{"compound": "Mg2Au9Zn", "space_group": "P4/mmm", "system": "neutral B at an interstitial site, 24-atom host supercell", "method": "PBEsol", "electronic density of states near the Fermi level (within about 0.4 eV) [states/eV per atom]": 0.287}
{"compound": "CdS", "space_group": "P42/mnm", "system": "(110) facet, 7.5-Å-thick slab", "method": "MACE-MPA-0 (machine-learned potential)", "specific surface energy [J m⁻²]": 0.94}